compound, space group, case, theory, remark, work function φ [eV]
InSn2, #139, "(001) face, film 22.1 angstroms in thickness", PBEsol, -, 4.1
Ta2MoPd, #123, "(110) face, film 9.1 angstroms in thickness", r²SCAN+SOC, -, 4.6
Sc2Pt2Ga, -, "slab cut parallel to the (100) plane, about 8 Å thick, orientation given in the ordered crystal's axes, with aluminum in place of the outermost gallium", HSE12s+SOC, -, 4.3
TiSnS3Se, #44, "(110) face, film 5.0 angstroms in thickness", HSE06, -, 5.1
Pd6BBi2, #225, "(111) face, film 19.3 angstroms in thickness", vdW-DF2, -, 4.8
BaAu2ZnIn, #119, "(100) face, film 9.0 angstroms in thickness", PBEsol, -, 3.4
Nb2WTiC4, #160, "(11-20) face, film 7.7 angstroms in thickness", r2SCAN, -, 3.9
ordered GaP0.5As0.5, -, "slab cut parallel to the (0001) plane, thickness ≈ 13 Å", rMGGAC, "doubtful: the run may have ended in a false, metastable or unconverged electronic or spin state", 4.2
Pd6Cu5Ge, #65, "(010) face, film 18.9 angstroms in thickness", r2SCAN, -, 4.8
TaPd, #129, "(100) face, film 6.6 angstroms in thickness", rVV10, -, 4.3
CaCoSb2, #129, "(100) face, film 8.5 angstroms in thickness", r²SCAN+rVV10, -, 4.1
AgCu, #11, "(001) face, film 12.0 angstroms in thickness", GAM, -, 4.1